Calculated properties

PET-MAD, in a cluster expansion on structures that the potential relaxed and DFT didn't run on ScInSn in Cmcm, pair: In Sn (remark: or higher) finished: T for full site disorder (MLIP-based CE) = 4000 K